DFT results

near-interface V_O for SiO₂ on the polar c-plane faces of 4H-SiC, 0.9 Å into the amorphous SiO2 from interface 1, the Si face, (0001), of 4H-SiC against SiO2, total charge 0, reaction: Si-Si + H2O → Si-OH + H-Si by RPBE + transition-state theory with a kT/h prefactor (remark: one path at one site in one model; the bonds that change differ from those named; an end point may not be fully relaxed; more than one step, with one saddle converged; not checked against measurements) -> log10(k_forward [s⁻¹]), ZPE included, at 125 °C -15.1, log10(k_forward [s⁻¹]), ZPE included, at 400 °C -3.4, log10(k_rev/s⁻¹) with zero-point energy correction at 125 °C -13.5, log10(k_rev/s⁻¹) with zero-point energy correction at 400 °C -2.5
regular bond between two silicon atoms near the Si(001)/Si₄O₅N₂ interface, 1.0 Å into the Si from interface 1, total charge 0, reaction: Si-Si + HF → Si-F + H-Si by HISS + transition-state theory with a kT/h prefactor (remark: one path at one site in one model; not checked against measurements) -> log10(k_forward [s⁻¹]), ZPE included, at 125 °C -5.1, log10(k_forward [s⁻¹]), ZPE included, at 400 °C 2.5, log10(k_rev/s⁻¹) with zero-point energy correction at 125 °C -13.0, log10(k_rev/s⁻¹) with zero-point energy correction at 400 °C -2.2